Computed values

compound, case, method, remark, thermodynamic threshold energy at 0 K [eV]
gas-phase ion-pair formation e⁻ + GeMe2F2 → GeMeF2⁻ + CH3⁺ + e⁻, -, r2SCAN-D4//ωB97X-D3(BJ), not checked against measurements, 11.02
gas-phase dissociative electron attachment e⁻ + SiMeF3 → SiMeF2 + F⁻, -, r2SCAN-D4//ωB97X-D3(BJ), not checked against measurements, 3.61
the gas-phase ion-pair formation e⁻ + SnClI → SnCl⁺ + I⁻ + e⁻, -, PBE0-D3(BJ)//ωB97X-D3(BJ), not checked against measurements, 6.98
gas-phase DEA reaction Ge(O)H2 + e⁻ → GeH2⁻ + O, -, ωB97M-V//ωB97X-D3(BJ), not checked against measurements, 3.39
gas-phase dissociative ionization e⁻ + NbMe5 → NbMe4⁺ + CH3 + 2 e⁻, -, ωB97M-V//ωB97X-D3(BJ), not checked against measurements, 8.08
gas-phase DEA reaction VF5 + e⁻ → VF4⁻ + F, -, PBE0-D3(BJ)//ωB97X-D3(BJ), not checked against measurements, -0.46
the gas-phase dissociative electron attachment e⁻ + GeCl3(NH2) → GeCl3⁻ + NH2, -, PBE0-D3(BJ)//ωB97X-D3(BJ), not checked against measurements, -0.32
electron-impact cracking of SiF(OH)2 gas to Si(OH)2⁺ + F + 2e⁻, -, PBE0-D3(BJ)//ωB97X-D3(BJ), not checked against measurements, 13.51
gas-phase dissociative electron attachment e⁻ + PhEt → CH2Ph⁻ + CH3, parent molecule: ethylbenzene, PBE0-D3(BJ)//ωB97X-D3(BJ), not checked against measurements, 2.38
gas-phase dissociative ionization e⁻ + MoO2(NEt2) → MoO(NEt2)⁺ (rearranged) + O + 2 e⁻, -, r2SCAN-D4//ωB97X-D3(BJ), not checked against measurements, 13.57
the gas-phase dissociative electron attachment e⁻ + Rh(acac)(cod) → Rh(cod) + acac⁻, "acac: acetylacetonato, cod: 1,5-cyclooctadiene", ωB97M-V//ωB97X-D3(BJ), not checked against measurements, 1.57
gas-phase dissociative ionization e⁻ + BH3(thf) → BH2(thf) + H⁺ + 2 e⁻, thf: tetrahydrofuran, CCSD(T)//ωB97X-D3(BJ), not checked against measurements, 17.93
the gas-phase dissociative electron attachment e⁻ + SnH(OMe)2 → Sn(OMe)2 + H⁻, -, B2GP-PLYP-D3(BJ)//ωB97X-D3(BJ), not checked against measurements, 0.25
the gas-phase dissociative ionization e⁻ + TiCl2(NEtMe) → TiCl(NEtMe)⁺ + Cl + 2 e⁻, -, PBE0-D3(BJ)//ωB97X-D3(BJ), not checked against measurements, 11.12
gas-phase electron-impact dissociative ionization CH2OH + e⁻ → OH⁺ + CH2 + 2e⁻, parent molecule: hydroxymethyl radical, CCSD(T)//ωB97X-D3(BJ), not checked against measurements, 17.41
the gas-phase ion-pair formation e⁻ + GaMe2(OPh) → GaMe2⁺ + OPh⁻ + e⁻, -, PBE0-D3(BJ)//ωB97X-D3(BJ), not checked against measurements, 7.09